Calculated properties

r2SCAN gives In6Se7 [P21/m] (+2.4% biaxial strain parallel to (001)) a longest distance from In to its first shell of neighbours of 3.278 Å and a strain normal to the (001) plane of -2.369 %. PBEsol predicts that PbSnCs2I6 [P4/mmm] has an elastic constant C44 of 3.83 GPa.